| Formula | Case | Theory | Remark | Result |
|---|---|---|---|---|
| amorphous HfO₂/monolayer WSe₂ stack | O atom (bonded to 2 Hf at 1.95 to 1.99 Å with an angle of 108°; 4.0 Å from the defect's centre; 0.8 Å into the amorphous HfO2 from the interface) at a Se vacancy with added 2 H (charge -1; spin moment 1 μB; 2.0 Å into the monolayer WSe2 from the interface) in a stack | PBEsol ΔSCF on HSE06+D3(BJ) geometries | atoms' shifts narrowly missed their lab check; one small model of the interface | O 1s initial-state shift referenced to the same atom without the defect 0.05 eV; final-state relaxation contribution to the O 1s BE shift vs. the same atom with no defect 0.04 eV |
| Ba-Mo co-doped Pbcn HfO₂ (6.25 cat.% Ba, 6.25 cat.% Mo) | 0 GPa, Hf₂₈Ba₂Mo₂O₆₄ quasirandom supercell, single configuration | r²SCAN+rVV10 | - | cell volume per cation 36.47 Å³ |
| hydroxyl-covered wurtzite-type ZnO(0001) bearing 5.6 bridge-bonded OH groups per square nanometer | O atom (bonded to C; 3.7 Å above the adsorbate-free surface's top heavy atom; one of 3 alike) of intact adsorbed Mo(CO)6, θ = 0.92 nm⁻² | HSE06 ΔSCF on r²SCAN+rVV10 geometries | its lab check passed, but had no case like this; the slab has an unscreened polarization field; the slab's own field lowers the top's lines by roughly 0.2 eV against the substrate's; a bond of the surface opens | E_B(O 1s) (adsorbate-free surface E_vac = 0, calibrated to one experimental line) 536.31 eV; O 1s BE shift from the substrate signal 3.19 eV |
| H diffusion along the coincidence interface of Ru(0001) with TiN(001) | 16:11 lattice match, 4.3° rotation, strains of 3.1% and -0.2% in TiN | RPBE | the same calculation in r2SCAN missed its lab check; an idealized interface | Q ∥ [21̄1̄0] (incl. any defect formation) 0.42 eV; Q ∥ [011̄0] (incl. any defect formation) 0.42 eV; activation energy difference relative to bulk diffusion, along the easiest direction -0.08 eV; difference between grain-boundary and bulk activation energies plus segregation energy (lowest-barrier direction) -0.21 eV |